crystal, space group, method, remark, V/N [A^3/atom]
C2Si3, I-4m2, SevenNet-0 (machine-learned potential), doubtful: it relaxed to a cell whose proportions differ from the given one's by over 8%, 11.7